HgBeTe2 (space group I-42d) by r²SCAN+rVV10 → electric field gradient Vzz at Hg 7.52 ×10²¹ V/m², ηQ(Hg) 0.00, magnitude of CQ(Hg) 70.4 MHz, maximum mercury nuclear quadrupole resonance (NQR) frequency 35.2 MHz, electric field gradient Vzz at Be -0.039 ×10²¹ V/m²